First-principles data

According to DFT (r2SCAN), Ag3AsS4 (space group Pmn2_1) has an incompressibility of 47 GPa.